Calculated properties

## orthorhombic CdBaOS [Cmcm]
GGA-PBEsol results
harmonic mean of the directional hole effective masses: 0.620 m_e

## orthorhombic Hf$_{2}$SrPbO$_{6}$ [Pmm2]
GGA-PBE results
remark: doubtful
harmonic mean of the directional hole effective masses: 1.721 m_e